DFT results

Within RPBE//r2SCAN+rVV10, the etch step (*O)3Si(OH) + HCl(g) + H2O(g) → (*O)3SiCl + H2O(g) + H2O(g) (HCl replacing OH, with H2O as the proton's relay) on OH-terminated α-cristobalite SiO2(101) (4.9 single silanols/nm²) (A = 1.63 nm² per surface cell) (remark: not checked against measurements; a proton is already shared or passed in the adsorbed state) is found to have a total binding energy of the two co-adsorbed molecules before reaction (negative if bound) of -0.45 eV.

The etch step (*N)2(*NH)Si(NH2) + HF(g) + HF(g) → (*N)2(*NH)SiF + HF(g) + NH3(g) (HF replacing NH2, with a second HF as the proton's relay) on β-Si3N4(0001) passivated by 6.0 NH2 and 6.0 NH per nm² (A = 1.50 nm² per surface cell) was studied in r2SCAN+rVV10 (remark: not checked against measurements; a proton is already shared or passed in the adsorbed state), where its total binding energy of the two co-adsorbed molecules before reaction (negative if bound) equals -1.68 eV.

The etch step (*Ge)(*GeH)(*Si)Si(OH) + HF(g) + H2O(g) → (*GeH)(*Si)SiF(OH) + *GeH + H2O(g) (HF breaking the Si-Ge back bond, with H2O as the proton's relay) on (100)-oriented Si0.5Ge0.5 with every surface dimer passivated as Si–OH and Ge–H, on alternate sides of the dimer row (initial d(Si–O) = 1.66 Å, d(Si–Si) = 2.36 Å, d(Si–Ge) = 2.39 and 2.47 Å at the reacting Si, 2.39 Å bond cleaved, 1.22 nm² supercell) was studied in RPBE//r2SCAN+rVV10 (remark: not checked against measurements; one random arrangement of the alloy), where its total binding energy of the two coadsorbed reactants relative to the free molecules and surface (negative if bound) equals -0.59 eV.

The etch step (*O)2Si(OH)2 + H2O(g) + H2O(g) → (*O)Si(OH)3 + *OH + H2O(g) (H2O breaking the Si-O back bond, with a second H2O as the proton's relay; once the site has reacted with 1 H2O) on amorphous Si2N2O with 1.7 NH2, 3.4 OH and 3.4 NH per nm² (at the Si that starts bonded to O at 1.61, O at 1.62, O at 1.64 and O at 1.65 Å, whose 1.65 Å bond breaks, 1.18 nm² cell) was studied in r2SCAN+rVV10 (remark: not checked against measurements; one patch of a glass that a learned potential made; one site of one small amorphous model; the reference surface relaxed to a lower form; the surface is metastable, as it has a lower form), where its total binding energy of the two coadsorbed reactants relative to the free molecules and surface (negative if bound) equals -1.49 eV and its rxn energy (sep. reactants → sep. products, best site found) equals -1.02 eV.